Simulation summary

1. hexagonal SrIn2P2 (0001) on top of rhombohedral TlBiTe2 (0001): r2SCAN+rVV10 with HSE06 band edges E_c(SrIn2P2) - E_c(TlBiTe2) 1.32 eV
2. chalcopyrite CuAlTe2 (110) on top of tetragonal CuInSe2 (110): r2SCAN+rVV10 (remark: this method missed its lab check) E_c(CuAlTe2) - E_c(CuInSe2) 1.75 eV